DFT results

r2SCAN+U run on orthorhombic FeMnO5Si (space group Pnnm) finished: ρ = 3.68 g/cm³, E_hull (compound itself excluded from the hull) = 8 meV per atom
DFT (PBEsol) run on cubic In7Pt3 (space group Im-3m), neutral vacancy on the Pt sublattice (V_Pt) finished: net magnetic moment of the vacancy supercell relative to the pristine supercell = 0.00 Bohr magnetons
r2SCAN meta-GGA run on (111) orthorhombic B4TiW3 surface (space group Pmm2) finished: surface energy σ = 2.76 J m⁻²
r2SCAN+rVV10 run on tetragonal RbS4Y (space group P4/nbm) finished: ρ = 3.50 g/cm³, E_hull (compound itself excluded from the hull) = -5 meV per atom, atomisation energy per atom = 4.36 eV/atom